Calculated properties

Task: estimate the PET-OMAD-S (machine-learned potential) result for Nb3Mo3C4 (niobium molybdenum carbide) [P4mm, no. 99] (under 7.5 GPa).
Answer: volume 12 Å³/atom

Q: What does rev-vdW-DF2 give for Ga2NP [P-6m2] (on the lattice of Al2NP)?
A: The mean nearest-neighbour distance is 2.087 Å and the average Ga-site bond length (3 nearest neighbors) is 2.087 Å.

Task: estimate the GGA-PBE result for L12 Fe3Ni (under 3 GPa).
Answer: net magnetic moment μ 2.1 μB/atom

Q: What does GGA-PBEsol give for Rb2AgSbI6 [P4/mmm, no. 123]?
A: The formation energy per atom is -0.9 eV atom⁻¹.

Q: What does PBE+D3(BJ) give for W3VS7Se [P3m1, no. 156] ((0001)-plane biaxial strain: -1%)?
A: The net magnetic moment μ is 0.1 μB/atom.

Task: estimate the HSE result for Mg2Zn2S3Se [P3m1, no. 156] ((0001)-plane biaxial strain: +0.8%).
Answer: calculated smallest direct gap 3.070 eV

Task: estimate the MACE-MPA-0+D3(BJ) (machine-learned potential) result for huntite-type YSc3B4O12.
Answer: second-order elastic constant C44 37.36 GPa

Q: What does LDA give for Mg8S3Se3Te2 [P3m1]?
A: The formation energy per atom is -1.2 eV atom⁻¹.

In the lab, Na3Sb (P63/mmc) shows a band gap of 1.1 eV (hexagonal, Na3As type, n-type).
Q: What does HSE give for hexagonal Na3Sb?
A: The calculated energy band gap is 1.0 eV.

Q: What does SevenNet-0 (machine-learned potential) give for BaSrRu2O6 (barium strontium ruthenium oxide) [Fm-3m, no. 225]?
A: The volume is 13 Å³/atom.

Q: What does GGA-PBE give for Ge3Si [P3m1, no. 156] (uniaxial [1-100] strain of +1.2%)?
A: The volume is 23 Å³/atom.

Task: estimate the PET-MAD-S 1.6 (machine-learned potential) result for PtCu2O4 (platinum copper oxide) [I41/a, no. 88].
Answer: incompressibility 129 GPa

Q: What does LDA give for Ti5C2N3 [I4/mmm, no. 139] (remark: doubtful: it includes the strain energy of another functional's geometry)?
A: The formation energy per atom is -1.7 eV atom⁻¹.

Q: What does GGA-PBE give for Cs2LiLuCl6 (cesium lithium lutetium chloride) [R-3m, no. 166] (uniaxial [11-20] strain of +2.4%)?
A: The conduction-band effective mass is 1.25 mₑ.

Q: What does GGA-PBEsol give for Mg2GeTiO6 [P4/mmm] (on the lattice of Mg2ZrTiO6)?
A: The mean nearest-neighbour distance is 2.087 Å and the average Ge-site bond length (6 nearest neighbors) is 1.947 Å.

Q: What does r²SCAN give for Na2VSi3O9 [R3, no. 146]?
A: The maximum site-projected spin moment is 1.090 μ_B.

Task: estimate the optB88-vdW result for Ni2OSCl2 [Pmm2, no. 25].
Answer: net magnetic moment μ 0.1 μB/atom

Q: What does PET-OMat-S (machine-learned potential) give for CoNi3Si8 (cobalt nickel silicide) [Pmmm, no. 47] ((001)-plane biaxial strain: +1.5%)?
A: The volume is 13 Å³/atom.

Q: What does GFN1-xTB (tight binding) give for 2H-WS2 (remark: doubtful: it relaxed to a cell whose proportions differ from the given one's by over 8%)?
A: The conduction-band effective mass is 0.86 mₑ.

Q: What does SevenNet-0 (machine-learned potential) give for HfZr2NbO8 (hafnium zirconium niobium oxide) [C222, no. 21]?
A: The Hill shear modulus is 24.05 GPa, the aggregate Young's modulus Y (VRH) is 68.59 GPa, the Voigt-Reuss-Hill Poisson ratio ν_VRH is 0.426, the longitudinal wave speed c_L in a polycrystal is 5.785 km s⁻¹, the transverse sound velocity v_t of the polycrystalline aggregate is 2.077 km s⁻¹ and the elastic-constant Debye temperature T_D is 288.5 K.

Q: What does PET-OMat-S (machine-learned potential) give for HgZn2S2Se [P3m1, no. 156]?
A: The softest optical mode frequency at q = 0 (negative if unstable) is 34.11 cm-1.

Task: estimate the GGA-PBEsol result for TaNbAsP [Imm2, no. 44] (uniaxial [010] strain of +1.6%).
Answer: volume 16 Å³/atom

Task: estimate the GGA-PBEsol result for Ge2As2STe4 [Cm, no. 8].
Answer: formation energy per atom 0.0 eV atom⁻¹

Task: estimate the GGA-PBEsol result for ZnSnO2 (zinc tin oxide) [I4mm, no. 107].
Answer: calculated smallest direct gap 1.269 eV